1. Ti2Sn (space group P63/mmc), (0001) surface: r²SCAN+rVV10 work function 3.74 eV
2. InHg8(20-1) surface (space group C2/m): r²SCAN+rVV10 work function 4.24 eV